Computed values

Compound & Space group & Case & Functional & Remark & Isotropic ¹⁹F hyperfine coupling a [MHz] & Axial ¹⁹F hyperfine coupling b (A∥ = a + 2b) [MHz] \\
\hline
4H-SiC & - & pair made of an interstitial N atom and F substituting for C (N_i–F_C), 4H polytype, charge +1, spin 1/2, on the hexagonal site of C, about Cs symmetry, nucleus: F with 1 Si at 1.62 Å, part of the defect, 1.96 Å from the atom with the most spin & PBEsol on HSE06 geometries & a lower, rearranged state exists; in a test radical the isotropic part was over 25% off the all-electron value & 409 & 160 \\
quartz (SiO2) & P3221, No. 154 & pair made of an O vacancy and F substituting for O (VO–FO), charge 0, spin 1/2, about C1 symmetry, nucleus: F with 1 Si at 1.59 Å, part of the defect, 2.83 Å from the atom with the most spin & PBEsol on HSE06 geometries & in a test radical the isotropic part was over 25% off the all-electron value & 30.2 & 6.80 \\
monoclinic HfO2 & P21/c & Al on Hf's site next to interstitial F, charge -1, spin 1/2, about C1 symmetry, nucleus: F with 3 Hf at 2.12 to 2.66 Å and 3 O at 2.36 to 2.42 Å, part of the defect, 2.36 Å from the atom with the most spin & r²SCAN on HSE06 geometries & this charge is never the stable one; in a test radical the isotropic part was over 25% off the all-electron value & -8.35 & 3.75 \\